Simulation summary

* Ba2Pt6InAs (barium platinum indium arsenide) [R-3m]: r²SCAN ρ × λ (worst axis) 91.9 ×10⁻¹⁶ Ω m²
* MnCrO4 [C2/m]: r²SCAN+U dNN(Cr–O) 1.62 angstrom, dNN(Mn–O) 2.05 angstrom
* La3CoGa3Sn2 [P-62m]: r²SCAN net magnetization 0.1 μB per atom
* LiPbInCl6 (lithium lead indium chloride) [P-31c]: r²SCAN+rVV10 number of 3p electrons per chlorine atom in filled states 5.5, occupied Cl 3p band center relative to the valence band maximum -1.76 eV